crystal & space group & method & result \\
\hline
C$_6$H$_8$N$_2$O$_4$ & P2$_1$/c & r2SCAN+rVV10 & ⟨q$_{Bader}$⟩(C) 0.93 e; ⟨q$_{Bader}$⟩(H) 0.25 e; ⟨q$_{Bader}$⟩(O) -1.24 e; ⟨q$_{Bader}$⟩(N) -1.31 e \\
AgGa2Al2 & R-3m & r2SCAN & ⟨q$_{Bader}$⟩(Ag) -0.51 e; ⟨q$_{Bader}$⟩(Ga) -0.17 e; ⟨q$_{Bader}$⟩(Al) 0.43 e \\
Sr3Rh2P & R-3c & r2SCAN & ⟨q$_{Bader}$⟩(Sr) 1.30 e; ⟨q$_{Bader}$⟩(Rh) -1.39 e; ⟨q$_{Bader}$⟩(P) -1.11 e \\
Fe$_6$NiP$_4$ & P$\bar{6}$m2 & r2SCAN & ⟨q$_{Bader}$⟩(Fe) 0.43 e; ⟨q$_{Bader}$⟩(Ni) 0.34 e; ⟨q$_{Bader}$⟩(P) -0.73 e \\
Ti3Nb2B6 & Cmmm & r2SCAN & ⟨q$_{Bader}$⟩(Ti) 1.44 e; ⟨q$_{Bader}$⟩(Nb) 0.93 e; ⟨q$_{Bader}$⟩(B) -1.03 e \\
CrCu$_4$S$_4$ & I$\bar{4}$2m & r2SCAN & ⟨q$_{Bader}$⟩(Cu) 0.56 e; ⟨q$_{Bader}$⟩(Cr) 1.21 e; ⟨q$_{Bader}$⟩(S) -0.87 e \\
Ir$_8$MgSr$_3$ & R3m & r2SCAN & ⟨q$_{Bader}$⟩(Sr) 1.32 e; ⟨q$_{Bader}$⟩(Mg) 1.65 e; ⟨q$_{Bader}$⟩(Ir) -0.70 e \\
KPbInCl6 & P-31c & r2SCAN+rVV10 & ⟨q$_{Bader}$⟩(K) 0.87 e; ⟨q$_{Bader}$⟩(Pb) 1.35 e; ⟨q$_{Bader}$⟩(In) 1.76 e; ⟨q$_{Bader}$⟩(Cl) -0.66 e \\
Ni$_2$O$_8$PaTe & Cmmm & r2SCAN+U & ⟨q$_{Bader}$⟩(Ni) 1.44 e; ⟨q$_{Bader}$⟩(Pa) 3.01 e; ⟨q$_{Bader}$⟩(Te) 3.45 e; ⟨q$_{Bader}$⟩(O) -1.17 e \\
PTeTi & Immm & r2SCAN & ⟨q$_{Bader}$⟩(Ti) 1.49 e; ⟨q$_{Bader}$⟩(P) -0.84 e; ⟨q$_{Bader}$⟩(Te) -0.64 e \\
Br$_4$I$_2$MnTl$_2$ & C2/m & r2SCAN+U+rVV10 & ⟨q$_{Bader}$⟩(Tl) 0.71 e; ⟨q$_{Bader}$⟩(Mn) 1.33 e; ⟨q$_{Bader}$⟩(I) -0.30 e; ⟨q$_{Bader}$⟩(Br) -0.54 e \\
Al$_9$Ir$_2$La & I4$_1$/amd & r2SCAN & ⟨q$_{Bader}$⟩(La) 1.34 e; ⟨q$_{Bader}$⟩(Ir) -5.34 e; ⟨q$_{Bader}$⟩(Al) 1.04 e \\
LiO$_3$SrTl & P2$_1$/m & r2SCAN & ⟨q$_{Bader}$⟩(Li) 0.87 e; ⟨q$_{Bader}$⟩(Tl) 1.47 e; ⟨q$_{Bader}$⟩(Sr) 1.60 e; ⟨q$_{Bader}$⟩(O) -1.31 e \\
Al$_4$RuSc$_5$ & P4/mmm & r2SCAN & ⟨q$_{Bader}$⟩(Sc) 1.35 e; ⟨q$_{Bader}$⟩(Ru) -1.88 e; ⟨q$_{Bader}$⟩(Al) -1.22 e \\
Ca$_5$Sr$_3$ & P4mm & r2SCAN & ⟨q$_{Bader}$⟩(Sr) 0.70 e; ⟨q$_{Bader}$⟩(Ca) -0.42 e \\
AuC$_2$SnTi$_4$ & P$\bar{6}$m2 & r2SCAN & ⟨q$_{Bader}$⟩(Ti) 1.54 e; ⟨q$_{Bader}$⟩(Au) -1.14 e; ⟨q$_{Bader}$⟩(Sn) -0.87 e; ⟨q$_{Bader}$⟩(C) -2.08 e \\